When a wurtzite-phase Al0.75Y0.25N (0001) layer between two grounded N-terminated ZrN (111) contacts (8 cation planes thick, ordered alloy with zigzag chains of the rarer cation, rock-salt ZrN strained to fit the film, single domain, at the interface that the polarization points away from) is calculated with r2SCAN+rVV10 (remark: not checked against measurements; an electrode reconstructed; an interface reacted; the film reconstructed here), the areal density of contacts between nitrogen in the film and zirconium in the electrode is 10.7 per nm², the shortest contact distance between film N and electrode Zr atoms is 2.04 Å, the average N–Zr contact length (N in the film, Zr in the electrode) is 2.10 Å, the areal density of contacts between yttrium in the film and nitrogen in the electrode is 8.1 per nm², the shortest contact distance between film Y and electrode N atoms is 2.49 Å and the average Y–N contact length (Y in the film, N in the electrode) is 2.57 Å.